First-principles data

| crystal | system | theory | remark | result |
|---|---|---|---|---|
| amorphous InGaZnO₄ surface with 6.9 OH groups per nm² | band of the C-C stretch of CH3 bonded to C (mixed with the rock of CH3 bonded to C; antisymmetric N-C stretch of CH2 bonded to C and N; the higher in wavenumber of 2 such; one mode per cell) at the reacting site before the step O-H* + O-SiH2(NEt2)* → (O)2SiH2* + HNEt2 (earlier: SiH2(NEt2)2 binds at O-H and loses NEt2 as HNEt2), simulation cell of 1.2 nm² | rev-vdW-DF2 | one small patch, and a learned potential made the glass | average bond length for the stretching mode 1.526 Å |
| hydroxylated α-Al2O3(0001), with 15.3 bridging OH per nm² | band of the O-H stretch of weakly hydrogen-bonded OH bonded to two Al (the highest in wavenumber of 3 such; 2 modes per cell) at the reacting site after the step Ru(dmbd)(CO)3 → Ru(dmbd)(CO)2* + CO (dmbd = 2,3-dimethylbutadiene), 1.4 nm² cell | rev-vdW-DF2 | the product may have lower forms | average bond length for the stretching mode 0.968 Å |
| hydroxylated (101) face of α-cristobalite SiO₂ with 4.9 OH nm⁻² present as single silanols | band of the Si-O stretch of OH bonded to Hf and Si (mixed with the torsion of OH bonded to Si; 2 modes per cell) at the reacting site before the step Hf-O-H* + TiCl4 → Hf-O-TiCl3* + HCl (earlier: HfCl4 binds at O-H and loses Cl as HCl, then H2O replaces the grafted group's Cl with OH, releasing HCl (three times)), simulation cell of 1.6 nm² | r²SCAN+rVV10 | - | average bond length for the stretching mode 1.668 Å; longitudinal Cartesian force constant between the bonded atoms 19.9 eV/Å²; participation of the named motion in the band 47 % |
| AlN(10-10), with one NH2 on each top Al and one H on each top N | band of the antisymmetric Al-N stretch of N bonded to three Al and Hf (3 modes per cell) at the reacting site after the step N-H* + N-Hf(NH2)3* → (N)2Hf(NH2)2* + NH3 (earlier: HfCl4 binds at N-H and loses Cl as HCl, then NH3 replaces the grafted group's Cl with NH2, releasing HCl (three times)), 0.9 nm² cell | DFT (PBEsol) | the product may have lower forms | average bond length for the stretching mode 1.865 Å |
| hydroxylated hexagonal La2O3(0001), with 10.0 OH per nm² | band of the Hf-O stretch of OH bonded to Hf and two La (mixed with the skeletal bend at La bonded to eight O; bend of OH bonded to three La; one mode per cell) at the reacting site before the step O-H* + O-HfCl3* → (O)2HfCl2* + HCl (earlier: HfCl4 binds at O-H and loses Cl as HCl), 1.2 nm² cell | DFT (PBEsol) | one of several forms of this termination | average bond length for the stretching mode 2.057 Å |
| bare Mo(110) | band of the C-O stretch of O bonded to C and Mo (one mode per cell) at the reacting site after the step W(CO)6 → W(CO)5* + CO*, 1.1 nm² cell | rev-vdW-DF2 | the product may have lower forms | average bond length for the stretching mode 1.292 Å |
| Si₀.₅Ge₀.₅(100) surface with OH on the dimer Si and H on the dimer Ge, in a zigzag pattern along each row | band of the antisymmetric Hf-N stretch of N bonded to two C and Hf (mixed with the rock of CH3 bonded to N; symmetric N-C stretch of CH3 bonded to N; 2 modes per cell) at the reacting site after the step O-H* + Hf(NMe2)4 → O-Hf(NMe2)3* + HNMe2, simulation cell of 1.2 nm² | r²SCAN+rVV10 | one random arrangement of the alloy; the product may have lower forms | average bond length for the stretching mode 2.019 Å; longitudinal Cartesian force constant between the bonded atoms 19.5 eV/Å²; participation of the named motion in the band 49 % |
| hydroxylated bixbyite Y₂O₃(111) surface with 3.1 bridging OH/nm² | band of the antisymmetric C-H stretch of CH3 bonded to Si (6 modes per cell) at the reacting site after the step O-H* + SiMe3(NMe2) → O-SiMe3* + HNMe2, simulation cell of 1.9 nm² | r²SCAN+rVV10 | the product may have lower forms | average bond length for the stretching mode 1.097 Å; longitudinal Cartesian force constant between the bonded atoms 29.5 eV/Å² |
| bare monoclinic HfO2(-111) | band of the Si-O stretch of O bonded to two Hf and Si (mixed with the symmetric N-C stretch of CH3 bonded to N; one mode per cell) at the reacting site after the step SiMe2(NMe2)2 → SiMe2(NMe2)* + NMe2*, 1.3 nm² cell | r²SCAN+rVV10 | the product may have lower forms | average bond length for the stretching mode 1.629 Å; longitudinal Cartesian force constant between the bonded atoms 25.1 eV/Å²; participation of the named motion in the band 37 % |
| pristine Ru(0001) | band of the antisymmetric N-H stretch of NH2 bonded to two Ru (one mode per cell) at the reacting site before the step NH2* → NH* + H* (earlier: NH2 is adsorbed alone), simulation cell of 1.0 nm² | rev-vdW-DF2 | - | average bond length for the stretching mode 1.027 Å |
| TiN(111) slab with a full monolayer of NH at the lattice sites of the next N layer | band of the N-H stretch of weakly hydrogen-bonded NH bonded to three Ti (4 modes per cell) at the reacting site after the step N-H* + MoO2Cl2 → N-MoO2Cl* + HCl, simulation cell of 0.9 nm² | rev-vdW-DF2 | an idealized termination; the product may have lower forms | average bond length for the stretching mode 1.027 Å |
| otherwise H-saturated Ge(110) surface | band of the Ge-H stretch of GeH bonded to three Ge (one mode per cell) beside the reacting site before the step AsH3(g) → AsH2* + H* (at two bonded surface atoms (bare Ge and bare Ge)), simulation cell of 1.4 nm² | r²SCAN+rVV10 | - | average bond length for the stretching mode 1.550 Å; longitudinal Cartesian force constant between the bonded atoms 14.3 eV/Å² |
| bare Rh(111) | band of the antisymmetric Rh-O stretch of O bonded to C and three Rh (mixed with the skeletal bend at Rh bonded to O and 9 Rh; the higher in wavenumber of 2 such; one mode per cell) at the reacting site before the step OMe* + H* → MeOH (earlier: MeOH dissociates at a bond to H), 1.0 nm² cell | DFT (PBEsol) | - | average bond length for the stretching mode 2.095 Å |
| otherwise bare Si(001)-2×1 | band of the Si-Cl stretch of Cl bonded to Si (one mode per cell) at the reacting site before the step Cl* + H* → HCl(g) (at neighbouring atoms of two dimers in one row (Si-Cl and C-H)), simulation cell of 2.4 nm² | DFT (PBEsol) | - | average bond length for the stretching mode 2.098 Å |
| β-Si₃N₄(0001) (NH₂: 6.0 nm⁻², NH: 6.0 nm⁻²) | band of the free N-H stretch of hydrogen-bonded NH2 bonded to Hf and Si (one mode per cell) at the reacting site before the step N-HfCl(NH2)2* + NH3 → N-Hf(NH2)3* + HCl (earlier: HfCl4 binds at N-H and loses Cl as HCl, then NH3 replaces the grafted group's Cl with NH2, releasing HCl (twice)), simulation cell of 1.5 nm² | r²SCAN+rVV10 | - | average bond length for the stretching mode 1.019 Å; longitudinal Cartesian force constant between the bonded atoms 39.2 eV/Å² |
| W(110)-(2×1)-O with O in threefold hollows at half-monolayer coverage | band of the Hf-O stretch of O bonded to Hf and two W (mixed with the W-O stretch of O bonded to Hf and two W; one mode per cell) at the reacting site after the step HfCl4 → HfCl3* + Cl*, simulation cell of 1.1 nm² | rev-vdW-DF2 | the product may have lower forms | average bond length for the stretching mode 1.984 Å |
| bare Ir(111) | band of the Si-Cl stretch of Cl bonded to Ir and Si (mixed with the symmetric Ir-Si stretch of SiH bonded to Cl and two Ir; the higher in wavenumber of 2 such; one mode per cell) at the reacting site before the step SiH2Cl* → SiH2* + Cl* (earlier: SiH2Cl2 dissociates at its bond to Cl), 1.0 nm² cell | rev-vdW-DF2 | one H had left the Si atom beforehand, which the equation doesn't show | average bond length for the stretching mode 2.148 Å |